First-principles data

Calculations on formation of cyclo[CCCH<sub>2</sub>CHCCCHCH<sub>2</sub>]* and H* from cyclo[CCCH<sub>2</sub>CH<sub>2</sub>CCCH<sub>2</sub>CH]* on the Ir(211) facet with harmonic transition-state theory on r2SCAN+rVV10//rev-vdW-DF2 (remark: the same calculation in rev-vdW-DF2 missed its lab check on barriers) yield a log10 of the forward rate constant in s⁻¹ at 200 °C of 6.0, a log10 of the forward rate constant in s⁻¹ at 300 °C of 7.2, a log10 of the forward rate constant in s⁻¹ at 400 °C of 8.1 and a log10 of the reverse reaction rate per site in s⁻¹ at unit coverages and 300 °C of 3.7.